{"compound": "clean α-Al₂O₃(0001) surface", "system": "C atom (bonded to 2 C and N) of intact adsorbed aniline, θ = 0.73 nm⁻²", "method": "r2SCAN+rVV10", "carbon–carbon bond length [angstrom]": 1.39, "C-N bond distance [angstrom]": 1.44, "Δz above the uppermost heavy atom of the adsorbate-free surface [angstrom]": 2.5}
{"compound": "4H-SiC", "space_group": "P6₃mc", "system": "complex of a substitutional Sc impurity at the Si site and a C self-interstitial, 4H polytype, charge state -1, point group Cs", "method": "PBEsol at r2SCAN's lattice", "C-C bond distance at the defect site [angstrom]": 1.360}
{"compound": "β-Ga₂O₃", "system": "complex of a substitutional C impurity at the O site and a substitutional C impurity at the O site, q = +2, 3-coordinate O site, point group C1", "method": "HSE06 at r2SCAN's lattice", "C-C bond distance at the defect site [angstrom]": 1.242}
{"compound": "beta-Si₃N₄", "space_group": "P6₃/m", "system": "complex of a substitutional C impurity at the N site and a substitutional C impurity at the Si site, defect charge -1, Cs point symmetry", "method": "r2SCAN", "remark": "further local modes may be missing", "C-C bond distance at the defect site [angstrom]": 1.371, "total spin moment m_spin [μ_B]": 0}